TiCo2Al5 in I4/mmm
functional: vdW-DF-cx
volume: 13.6 Å³/atom